Ir-193 Mossbauer data on Sc5IrAu4 (space group P4/mmm, tetragonal) was studied in DFT (r2SCAN), where its nuclear quadrupole splitting of Ir equals -0.30 mm/s, its EFG V_zz (Ir) equals -1.97 ×10²¹ V/m² and its EFG asymmetry (Ir) equals 0.00.
Within r2SCAN+rVV10, Au-197 Mossbauer data on Cs4AuBr7 (space group C2/m, monoclinic) is found to have a nuclear quadrupole splitting of Au of -2.81 mm/s, an EFG V_zz (Au) of -26.2 ×10²¹ V/m² and an EFG asymmetry (Au) of 0.27.
Within DFT (r2SCAN), Au-197 Mossbauer data on Y5Rh2Au (space group I4/mcm, tetragonal) is found to have a nuclear quadrupole splitting of Au of -0.04 mm/s, an EFG V_zz (Au) of -0.40 ×10²¹ V/m² and an EFG asymmetry (Au) of 0.00.
Within DFT (r2SCAN), the 197Au Mössbauer spectrum of La2AuC2 (space group C2/c) is found to have a nuclear quadrupole splitting of Au of 1.34 mm/s, an EFG V_zz (Au) of 11.6 ×10²¹ V/m² and an EFG asymmetry (Au) of 0.74.
Within DFT (r2SCAN), the 193Ir Mössbauer spectrum of Rh5IrB4 (space group C2/m) is found to have a nuclear quadrupole splitting of Ir of 1.68 mm/s, an EFG V_zz (Ir) of 9.55 ×10²¹ V/m² and an EFG asymmetry (Ir) of 0.96.
Au-197 Mossbauer data on Nb5Pd4Au (space group P4/mmm, tetragonal) was studied in DFT (r2SCAN), where its nuclear quadrupole splitting of Au equals -2.00 mm/s, its EFG V_zz (Au) equals -18.8 ×10²¹ V/m² and its EFG asymmetry (Au) equals 0.00.
Ir-193 Mossbauer data on Ir4Zn (space group I4/m, tetragonal) was studied in DFT (r2SCAN), where its nuclear quadrupole splitting of Ir equals 1.24 mm/s, its EFG V_zz (Ir) equals 7.37 ×10²¹ V/m² and its EFG asymmetry (Ir) equals 0.75.
Ir-193 Mossbauer data on IrIn6 (space group P4/mmm, tetragonal) was studied in DFT (r2SCAN), where its nuclear quadrupole splitting of Ir equals 0.24 mm/s, its EFG V_zz (Ir) equals 1.54 ×10²¹ V/m² and its EFG asymmetry (Ir) equals 0.00.